Calculated properties

When PdSnS4 in C2/m, No. 12 is calculated with HSE06+D3(BJ), the calculated minimum direct energy gap is 1.681 eV.
When Al2CO in R-3m, No. 166 is calculated with r²SCAN, the electron effective mass m* is 0.31 m_0.
When MnAl2Te4 in I-42m, No. 121 is calculated with HISS, the calculated energy band gap is 2.36 eV.
We ran WC on NbTa2Mo in Fm-3m, No. 225 (constrained to the NbW2Mo lattice) and found that its DOS near E_F (about ±0.2 eV) is 1.015 states/eV per atom and its average band velocity magnitude at E_F is 6.307 10⁵ m/s.
We ran mBJ on Ba4S3Se in Pm-3m, No. 221 and found that its electron effective mass m* is 0.52 m_0.
When Mg3ZnO4 in Pm-3m, No. 221 (external pressure of 5 GPa) is calculated with PBEsol (remark: without LO-TO splitting), the maximum zone-center phonon frequency (no LO-TO splitting) is 537 cm-1.
We ran r2SCAN+SOC on Sc3InBN5 in Imm2, No. 44 and found that its electron effective mass m* is 1.56 m_0.
We ran PBEsol on NaBiSn2O6 in R3 and found that its electron effective mass m* is 1.00 m_0.
When RbAg2H2F in I4/mmm (on the lattice of RbK2H2F) is calculated with TM, the calculated minimum direct energy gap is 1.730 eV.
We ran BEEF-vdW on Ag2CuSbSe4 in I-42m and found that its ΔE_f is -0.12 eV atom⁻¹.
When Sr2ZnPAs in Cmc21, No. 36 is calculated with PET-OMat-S+D3(BJ) (machine-learned potential), the lowest optical phonon frequency at Γ (imaginary shown as negative) is 74.25 cm-1, the average lattice thermal conductivity at 300 K is 1.747 W/(m·K) and the average lattice thermal conductivity of the isotopically pure crystal at 300 K is 1.755 W/(m·K).
When Sr4SeS3 in Cmmm is calculated with r²SCAN, the mean atomic volume is 28.4 Å³ per atom.
We ran MACE-MPA-0 (machine-learned potential) on CaNiAlSi2 in I-4m2, No. 119 and found that its Voigt–Reuss–Hill shear modulus is 61.45 GPa, its isotropic Young's modulus in the Voigt–Reuss–Hill (VRH) scheme is 154.5 GPa, its C11 is 178.7 GPa, its C12 is 46.17 GPa, its C13 is 77.30 GPa and its C33 is 205.1 GPa.
We ran PET-OMat-S (machine-learned potential) on ZnCd4SSe4 in Imm2, No. 44 and found that its Voigt–Reuss–Hill shear modulus is 17.88 GPa, its isotropic Young's modulus in the Voigt–Reuss–Hill (VRH) scheme is 47.74 GPa, its VRH Poisson's ratio is 0.335, its polycrystalline longitudinal sound velocity is 3.737 km s⁻¹, its polycrystalline shear wave velocity is 1.861 km s⁻¹ and its Debye temperature Θ_D from the average sound velocity is 205.3 K.
We ran PBEsol on Na2CdZnP2 in P-6m2 (remark: doubtful: the gap is so narrow that the bands may be inverted) and found that its directionally averaged hole effective mass (harmonic mean) is 0.127 m_0.
We ran DD-RSH-CAM on HfPbGe2O8 in Pmmm (on the lattice of HfSnGe2O8) and found that its calculated energy band gap is 3.82 eV.
When BiInSb2S6 in Cm, No. 8 (external pressure of 8 GPa) is calculated with vdW-DF3-opt1, the mean atomic volume is 21.0 Å³ per atom.
We ran PET-MAD-S 1.6 (machine-learned potential) on Sn2SiGe3 in Cm, No. 8 and found that its lowest optical phonon frequency at Γ (imaginary shown as negative) is 64.47 cm-1.
We ran rev-vdW-DF2 on Al4NAs2Sb in I-42m (at 0.5 GPa) and found that its calculated minimum direct energy gap is 1.112 eV.
When CaAlInO4 in P21/m, No. 11 is calculated with HSE06, the electron effective mass m* is 0.37 m_0.
When TeS2 in R-3m, No. 166 (+3.6% uniaxial deformation along [11-20]) is calculated with PET-OMat-S+D3(BJ) (machine-learned potential), the mean atomic volume is 24.6 Å³ per atom.
When BaIr2Cu in R3m, No. 160 (under biaxial strain of -3.6% in the (0001) plane, other dimensions fixed) is calculated with HSE12s+SOC, the calculated energy band gap is 0.00 eV.
When SrLaAg2P2 in P-3m1 is calculated with PBEsol, the lowest optical phonon frequency at Γ (imaginary shown as negative) is 88.06 cm-1, the e-ph resistivity at 300 K (I ∥ ab) is 44.95 micro-ohm cm, the phonon-limited resistivity along the c axis at 300 K is 141.8 micro-ohm cm, the total EPC strength λ is 0.295 and the electron mean free path λ (300 K) is 5.582 nm.
When LiNO2 in Amm2 is calculated with HSE06 (remark: doubtful: it relaxed to a cell whose proportions differ from the given one's by over 8%), the calculated minimum direct energy gap is 3.040 eV.
We ran HSE06 on KLiPdCl6 in P312 (-1.6% biaxial strain in the (11-20) plane) and found that its calculated minimum direct energy gap is 2.742 eV.
We ran r²SCAN on CaMg2P2O8 in P-3, No. 147 (constrained to the SrMg2P2O8 lattice) and found that its calculated energy band gap is 5.38 eV.
When Si3C in Imm2 (-1.5% biaxial strain in the (001) plane) is calculated with PBEsol, the lowest optical phonon frequency at Γ (imaginary shown as negative) is 63.03 cm-1.
We ran HISS on WMo3C4 in Pmm2, No. 25 and found that its calculated energy band gap is 0.00 eV.
We ran PBEsol on Y3Zn2Ga in P4/mmm, No. 123 and found that its DOS near E_F (about ±0.2 eV) is 0.890 states/eV per atom, its Voigt–Reuss–Hill shear modulus is 37.60 GPa, its isotropic Young's modulus in the Voigt–Reuss–Hill (VRH) scheme is 95.54 GPa, its C11 is 98.68 GPa, its C12 is 51.12 GPa and its C13 is 56.31 GPa.
We ran HSE06 on Mg2CdHgS3Se in Pm, No. 6 and found that its calculated energy band gap is 2.09 eV.
We ran r²SCAN on beta-TaNO (under biaxial strain of +1.6% in the (010) plane, other dimensions fixed) and found that its average nearest-neighbour interatomic distance is 2.030 angstrom, its shortest O–neighbor distance in the first coordination shell is 2.014 angstrom and its longest O–neighbour distance in the first coordination sphere is 2.181 angstrom.
We ran rev-vdW-DF2 on ZrSn3Se8 in P2/m, No. 10 (remark: doubtful: it includes the strain energy of another functional's geometry) and found that its ΔE_f is -0.54 eV atom⁻¹.